First-principles data

Pt2Ga3 (0001) surface (P-3m1, no. 164), 5.3 Å thick film by PBEsol => work function 4.64 eV